Calculated properties

When L12 AuNi3 is calculated with GGA-PBEsol, the mean density of states in a window of roughly ±0.2 eV centred on EF is 1.678 states/eV per atom, the ⟨vF⟩ is 2.211 10⁵ m/s, the DOS spin polarization near EF is -77.38 % and the largest on-site spin moment is 0.542 μB.

When Ca2AuIn (space group #123) is calculated with LDA, the mean density of states in a window of roughly ±0.2 eV centred on EF is 0.574 states/eV per atom.